Calculated properties

With HSE06-D3(BJ)//r²SCAN+rVV10 with a ωB97M-V cluster correction, we obtain for the etch step (*O)3SiF + HCl(g) + NH3(g) → (*O)2SiClF + *OH + NH3(g) (HCl breaking the Si-O back bond, with NH3 as the proton's relay) on amorphous SiO2 with 4.1 OH per nm² (at the Si that starts bonded to F at 1.58, O at 1.60, O at 1.61 and O at 1.63 Å, whose 1.63 Å bond breaks, 1.45 nm² cell) (remark: r2SCAN+rVV10 missed its lab check on barriers; a higher saddle may lie on the way; a proton is already shared or passed in the adsorbed state; one patch of a glass that a learned potential made; one site of one small amorphous model; the reference surface relaxed to a lower form; the saddle covers only a later part of the step; the surface is metastable, as it has a lower form) an Ea (from the adsorbed state) of 1.52 eV.